Within HSE06, an interstitial H atom near the interface of In0.5Ga0.5P strained in-plane to GaAs(001) (4.2 Å into GaAs from interface 1, bonded to 1 As + 1 Ga at charge +1 and to 1 Ga at charge -1) (remark: one site in one model; shallow levels aren't counted) is found to have a stable charge state at the VBM of GaAs of 1 e and a stable charge state at the CBM of GaAs of -1 e. vacant O site near the boundary between HfO2 and GaAs(110) (in amorphous HfO2, 3.2 Å from interface 1, where the upper (110) face of GaAs meets HfO2, with 4 bonds to Hf) was studied in TASK (remark: one site in one model; shallow levels aren't counted; a lower structure may be missing), where its stable charge state at the VBM of GaAs equals 2 e and its stable charge state at the CBM of GaAs equals 0.00 e. Within r²SCAN, a V_As–2H complex near the Al2O3/As-terminated GaAs(001) interface (top interface Al2O3/GaAs(001) with As termination, no. 1, 0.7 Å on the GaAs side) (remark: one site in one model; shallow levels aren't counted) is found to have a stable charge state at the VBM of GaAs of 1 e and a stable charge state at the CBM of GaAs of -1 e.